First-principles data

With rev-vdW-DF2, we obtain for N$_2$O* → N$_2$* + O* on Ru(0001) already carrying 7.9 × 10¹⁴ CO/cm² (1.02 nm² cell) (remark: this method missed its lab check on clean surfaces' barriers) an E$_a$ from the adsorbed reactant of 0.20 eV, a reverse reaction barrier with respect to separately adsorbed products of 3.03 eV, an apparent activation energy relative to the gas-phase reactant of -0.68 eV and a change in transition-state energy from the clean surface, with both energies relative to the gas of 0.52 eV.
Calculations on SiC(ads) → C(ads) + Si(ads) on Rh(111) with RPBE//rev-vdW-DF2 yield an E$_a$ from the adsorbed reactant of 0.22 eV.
Calculations on SiHCl$_3$(a) → SiHCl$_2$(a) + Cl(a) on the Mo(111) facet with optB88-vdW//rev-vdW-DF2 (remark: the same calculation in rev-vdW-DF2 missed its lab check; it probably has a faster way to split; the saddle is mainly another motion than the bond's breaking) yield an E$_a$ from the adsorbed reactant of 0.18 eV and an apparent activation energy relative to the gas-phase reactant of -0.59 eV.
With RPBE//rev-vdW-DF2, we obtain for the decomposition of chemisorbed or physisorbed AlClI$_2$ to surface-bound AlI$_2$ and Cl on Al/Ni-terminated NiAl(110) (remark: a pose with a barely broken bond is lower) an E$_a$ from the adsorbed reactant of 0.41 eV.
With optB88-vdW//rev-vdW-DF2, we obtain for CHCHCHCHCHC_ad → CHCHCCHCHC_ad + H_ad on TiSi$_2$(021) (C49 phase, Si termination, axes b > c > a) (remark: the same calculation in rev-vdW-DF2 missed its lab check; the barrier may be far too high, as the path may not begin at the reactant's lowest pose) an E$_a$ from the adsorbed reactant of 0.71 eV.
With RPBE//rev-vdW-DF2, we obtain for Ir(111): cyclo[CCH(O)CH$_2$CH$_2$CHCHCH$_2$CH$_2$]* → cyclo[CCH(O)CH$_2$CH$_2$CCHCH$_2$CH$_2$]* + H* an E$_a$ from the adsorbed reactant of 0.06 eV.